NbSTe (F4̄3m) was studied in PBEsol (remark: doubtful: the average over energy may be far from the value at the Fermi level itself, and can even change the other way), where its density of electronic states g(E) within roughly 0.4 eV on either side of the Fermi level equals 0.691 states/eV per atom.

tetragonal Nb₄N₃ (-3.6% (001) biaxial strain, out-of-plane dimension fixed) was studied in PBEsol, where its density of electronic states g(E) within roughly 0.2 eV on either side of the Fermi level equals 0.371 states/eV per atom, its strain energy Es equals 85.14 meV atom⁻¹ and its average in-plane stress (σxx + σyy)/2 (tensile > 0) equals -35.67 GPa.

BaSrPt₂As₂ (P3̄m1) (uniaxially strained by -3% along [112̄0]) was studied in PBEsol, where its length of lattice vector a equals 4.293 angstrom, its length of lattice vector c equals 9.306 angstrom, its volumetric mass density equals 8.764 g/cm^3, its nearest-neighbor distance averaged over all atoms equals 2.741 angstrom, its shortest Pt–X distance (X in the first shell) equals 2.444 angstrom and its longest Pt–neighbour distance in the first coordination sphere equals 2.464 angstrom.

Ga₂NP (P3m1) was studied in MACE-MPA-0 (machine-learned potential), where its volume equals 16.1 Å³/atom.

A sheet of MoReSe4 (-0.5% biaxial strain in its plane) was studied in PBEsol, where its density of electronic states g(E) within roughly 0.2 eV on either side of the Fermi level equals 0.409 states/eV per atom, its strain energy Es equals 0.586 meV atom⁻¹ and its mean in-plane 2D stress (positive = tensile) equals -0.610 N/m.

Within PBEsol, YAg2 (P6/mmm) (on the lattice of YGa2) is found to have a density of electronic states g(E) within roughly 0.2 eV on either side of the Fermi level of 0.717 states/eV per atom and a Fermi-surface average of vF of 4.927 10⁵ m/s.

Within PBEsol, Ga5AlN6 (Cm) (+1.6% biaxial strain in the (010) plane) is found to have a length of lattice vector a of 10.67 angstrom, a cell length b of 3.140 angstrom, a length of lattice vector c of 9.091 angstrom, a volumetric mass density of 5.540 g/cm^3, a nearest-neighbor distance averaged over all atoms of 1.940 angstrom and a shortest Al–X distance (X in the first shell) of 1.911 angstrom.

1T-hafnium(IV) selenide (uniaxially strained by -1.6% along [112̄0]) was studied in PET-MAD-S 1.6+D3(BJ) (machine-learned potential) (remark: without LO-TO splitting), where its highest Γ-point phonon frequency equals 235 cm^-1.